gaseous BCl2(dmae), name: dichloro(2-dimethylaminoethoxy)borane | binary-encounter-Bethe (BEB) theory on Hartree-Fock orbitals with an ωB97M-V threshold (remark: not checked against measurements) | total cross section for ionization by electron impact at 10 eV: 0.0270 Å² | total cross section for ionization by electron impact at 12 eV: 0.454 Å² | total cross section for ionization by electron impact at 15 eV: 2.21 Å² | total cross section for ionization by electron impact at 20 eV: 6.41 Å² | total cross section for ionization by electron impact at 30 eV: 13.2 Å² | total cross section for ionization by electron impact at 50 eV: 19.3 Å²
gaseous WClBr3, name: tribromochlorotungsten | binary-encounter-Bethe (BEB) theory on Hartree-Fock orbitals with an ωB97M-V threshold (remark: not checked against measurements; Hartree-Fock's electronic state may differ from DFT's) | total cross section for ionization by electron impact at 10 eV: 0.346 Å² | total cross section for ionization by electron impact at 12 eV: 0.786 Å² | total cross section for ionization by electron impact at 15 eV: 3.05 Å² | total cross section for ionization by electron impact at 20 eV: 7.93 Å² | total cross section for ionization by electron impact at 30 eV: 13.8 Å² | total cross section for ionization by electron impact at 50 eV: 18.0 Å²
gaseous Cu(NH2)2, name: diamidocopper | binary-encounter-Bethe (BEB) theory on Hartree-Fock orbitals with an ωB97M-V threshold (remark: not checked against measurements; its ionization threshold is unsure; Hartree-Fock's electronic state may differ from DFT's) | total cross section for ionization by electron impact at 10 eV: 0.343 Å² | total cross section for ionization by electron impact at 12 eV: 0.859 Å² | total cross section for ionization by electron impact at 15 eV: 1.72 Å² | total cross section for ionization by electron impact at 20 eV: 3.28 Å² | total cross section for ionization by electron impact at 30 eV: 5.60 Å² | total cross section for ionization by electron impact at 50 eV: 7.71 Å²
gaseous WFCl2, name: dichlorofluorotungsten | binary-encounter-Bethe (BEB) theory on Hartree-Fock orbitals with an ωB97M-V threshold (remark: not checked against measurements; Hartree-Fock's electronic state may differ from DFT's) | total cross section for ionization by electron impact at 10 eV: 0.105 Å² | total cross section for ionization by electron impact at 12 eV: 0.334 Å² | total cross section for ionization by electron impact at 15 eV: 1.24 Å² | total cross section for ionization by electron impact at 20 eV: 3.80 Å² | total cross section for ionization by electron impact at 30 eV: 7.39 Å² | total cross section for ionization by electron impact at 50 eV: 10.4 Å²